r2SCAN run on Ga6AlAs7 in R3, neutral missing gallium atom (v(Ga)) (site 2 of 2), supercell of 42 atoms finished: average outward breathing displacement of the defect's nearest neighbours = -0.219 angstrom, maximum host-atom displacement = 0.225 angstrom
r2SCAN run on half-Heusler NbIrGe, neutral missing niobium atom (v(Nb)), supercell of 24 atoms finished: average outward breathing displacement of the defect's nearest neighbours = 0.013 angstrom, maximum host-atom displacement = 0.029 angstrom
PBEsol run on Co7P4 in P-6m2, neutral missing cobalt atom (v(Co)) (12-fold site), supercell of 33 atoms finished: average outward breathing displacement of the defect's nearest neighbours = 0.035 angstrom, maximum host-atom displacement = 0.267 angstrom
r2SCAN+rVV10 run on W2Mo2S5Te3 in Pm, neutral missing tellurium atom (v(Te)) (site 2 of 3), supercell of 24 atoms finished: average outward breathing displacement of the defect's nearest neighbours = -0.070 angstrom, maximum host-atom displacement = 0.084 angstrom
r2SCAN run on Mg2ZrSnO6 in R3, neutral missing magnesium atom (v(Mg)) (site 2 of 2), supercell of 40 atoms finished: average outward breathing displacement of the defect's nearest neighbours = 0.188 angstrom, maximum host-atom displacement = 0.241 angstrom
r2SCAN run on Sc2MnS4 in Fd-3m, neutral Sc vacancy, 28-atom cell (remark: not the ground state) finished: average outward breathing displacement of the defect's nearest neighbours = 0.108 angstrom, maximum host-atom displacement = 0.149 angstrom
r2SCAN run on Zr6SiSb2 in P31m, neutral Sb-on-Zr antisite (11-fold site), 27-atom cell finished: average outward breathing displacement of the defect's nearest neighbours = 0.016 angstrom, maximum host-atom displacement = 0.316 angstrom
r2SCAN run on HfRu2FeC in P4/mmm, neutral missing iron atom (v(Fe)), supercell of 30 atoms finished: average outward breathing displacement of the defect's nearest neighbours = -0.171 angstrom, maximum host-atom displacement = 0.200 angstrom
r2SCAN run on Sc3Pd12Sb in P4/mmm, neutral Pd vacancy (site 1 of 5), 32-atom cell finished: average outward breathing displacement of the defect's nearest neighbours = -0.031 angstrom, maximum host-atom displacement = 0.050 angstrom
rVV10 run on AlSbSe4 in C2/m, neutral missing selenium atom (v(Se)) (next to 2 Al and 1 Sb), supercell of 36 atoms finished: average outward breathing displacement of the defect's nearest neighbours = 0.250 angstrom, maximum host-atom displacement = 0.313 angstrom
r2SCAN run on MgSc2Au4Al in R-3m, neutral missing magnesium atom (v(Mg)), supercell of 32 atoms finished: average outward breathing displacement of the defect's nearest neighbours = 0.041 angstrom, maximum host-atom displacement = 0.073 angstrom
r2SCAN run on TaVW4 in P4/mmm, neutral tantalum on the vanadium site (Ta(V)), supercell of 24 atoms finished: average outward breathing displacement of the defect's nearest neighbours = 0.032 angstrom, maximum host-atom displacement = 0.033 angstrom
r2SCAN run on Zr7TaC4N4 in Pm, neutral missing nitrogen atom (v(N)) (site 3 of 4), supercell of 32 atoms finished: average outward breathing displacement of the defect's nearest neighbours = 0.080 angstrom, maximum host-atom displacement = 0.148 angstrom
PBEsol run on EuCuSb in P6_3/mmc, neutral copper on the antimony site (Cu(Sb)), supercell of 24 atoms finished: average outward breathing displacement of the defect's nearest neighbours = -0.103 angstrom, maximum host-atom displacement = 0.103 angstrom
r2SCAN run on MoSi in P4/nmm, neutral silicon on the molybdenum site (Si(Mo)), supercell of 32 atoms finished: average outward breathing displacement of the defect's nearest neighbours = 0.017 angstrom, maximum host-atom displacement = 0.064 angstrom
PBEsol run on Zr2Ta2MoC5 in C2/m, neutral missing zirconium atom (v(Zr)), supercell of 30 atoms finished: average outward breathing displacement of the defect's nearest neighbours = 0.029 angstrom, maximum host-atom displacement = 0.139 angstrom
r2SCAN run on In2Al4PSb5 in P1, neutral phosphorus on the aluminum site (P(Al)) (site 1 of 4), supercell of 24 atoms finished: average outward breathing displacement of the defect's nearest neighbours = 0.032 angstrom, maximum host-atom displacement = 0.072 angstrom
HSE06 run on MgZn5O6 in C2/m, neutral magnesium on the zinc site (Mg(Zn)) (site 1 of 3), supercell of 36 atoms finished: average outward breathing displacement of the defect's nearest neighbours = -0.021 angstrom, maximum host-atom displacement = 0.027 angstrom
r2SCAN run on Y5Rh2Pt in Fmmm, neutral missing yttrium atom (v(Y)) (4-fold site), supercell of 32 atoms finished: average outward breathing displacement of the defect's nearest neighbours = 0.134 angstrom, maximum host-atom displacement = 0.225 angstrom
r2SCAN run on GaAl2P3 in P6_3mc, neutral missing phosphorus atom (v(P)) (next to 3 Al and 1 Ga), supercell of 36 atoms finished: average outward breathing displacement of the defect's nearest neighbours = -0.161 angstrom, maximum host-atom displacement = 0.193 angstrom
PBEsol run on TaRuCoGa in F-43m, neutral Ru-on-Co antisite, 32-atom cell finished: average outward breathing displacement of the defect's nearest neighbours = 0.031 angstrom, maximum host-atom displacement = 0.037 angstrom
r2SCAN run on ordered Cu7In0.5Ga0.5 in P4/mmm, neutral indium on the copper site (In(Cu)) (site 1 of 5), supercell of 32 atoms finished: average outward breathing displacement of the defect's nearest neighbours = 0.084 angstrom, maximum host-atom displacement = 0.097 angstrom
r2SCAN run on TaNi4Cu in F-43m, neutral Cu vacancy, 24-atom cell finished: average outward breathing displacement of the defect's nearest neighbours = -0.005 angstrom, maximum host-atom displacement = 0.022 angstrom
r2SCAN run on CrGa2AlO6 in R3, neutral missing gallium atom (v(Ga)) (site 1 of 2), supercell of 40 atoms finished: average outward breathing displacement of the defect's nearest neighbours = 0.137 angstrom, maximum host-atom displacement = 0.174 angstrom